Computed values

At the PBE+D3(BJ) level, ordered W₀.₅Mo₀.₅S₁.₇₅Se₀.₂₅ [Cm, No. 8] shows a hole mass (harmonic mean over directions) of 0.715 m_e.

At the GLLB-SC level, Na2GeO3 [Cmc21] (+1.5% biaxial strain in the (001) plane) (remark: doubtful) shows a hole mass (harmonic mean over directions) of 3.760 m_e.

According to GGA-PBEsol, trilithium niobate (Li₃NbO₄) [Pnma, No. 62] (lattice fixed to that of Li₃VO₄) (remark: doubtful) has a hole mass (harmonic mean over directions) of 3.982 m_e.

At the GGA-PBEsol level, ordered SrHf₀.₅Zr₀.₅O₃ [Pmm2, No. 25] (at 6 GPa) (remark: doubtful) shows a hole mass (harmonic mean over directions) of 1.283 m_e.

According to rev-vdW-DF2, InAlBN₃ [Cmcm, No. 63] has a hole mass (harmonic mean over directions) of 0.900 m_e.

According to GGA-PBE, ordered In₀.₅Al₀.₅N [P3m1, No. 156] (lattice fixed to that of GaAlN₂) has a hole mass (harmonic mean over directions) of 0.729 m_e.

According to GGA-PBE, Sr2TiSnO6 [I4/m] (on the lattice of Sr2HfSnO6) (remark: doubtful) has a hole mass (harmonic mean over directions) of 1.774 m_e.

At the GFN1-xTB (tight binding) level, SiGe [Cm] (+3% biaxial strain in the (001) plane, other dimensions held) (remark: doubtful: the gap is so narrow that the bands may be inverted) shows a hole mass (harmonic mean over directions) of 0.170 m_e.

According to PBE+SOC, NaAgCl₂ [P3m1, No. 156] (remark: doubtful) has a hole mass (harmonic mean over directions) of 1.217 m_e.

According to PBE+D3, 14H-carborundum [P3m1, No. 156] (biaxial ε_∥ = -1.5%, (101̄0) plane) has a hole mass (harmonic mean over directions) of 0.710 m_e. In the lab, unstrained SiC (4H, P63mc) shows a hole mass of 1 m_e (density-of-states).

At the PBE+D3 level, ordered In₀.₅Ga₀.₅S₀.₃₇₅Se₀.₆₂₅ [P3m1, No. 156] shows a hole mass (harmonic mean over directions) of 0.254 m_e.

According to rev-vdW-DF2, HgPNI₂ [Amm2, No. 38] (at 4 GPa) has a hole mass (harmonic mean over directions) of 0.653 m_e.

According to optB88-vdW, Ba₄Y₂ScGaSe₁₀ [Cm, No. 8] has a hole mass (harmonic mean over directions) of 0.492 m_e.

According to GGA-PBE, PbAl2S4 [Cccm] (+2% biaxial strain in the (001) plane) has a hole mass (harmonic mean over directions) of 0.832 m_e.

According to GGA-PBEsol, ordered NaTa₀.₅Nb₀.₅O₃ [R3, No. 146] (under +0.75% shear between [11̄00] and [0001]) (remark: doubtful: the k-points may have missed a band edge, or a crossing of bands) has a hole mass (harmonic mean over directions) of 2.551 m_e.

According to r²SCAN, BaSnP₂O₈ [C2/m, No. 12] (remark: doubtful) has a hole mass (harmonic mean over directions) of 2.334 m_e.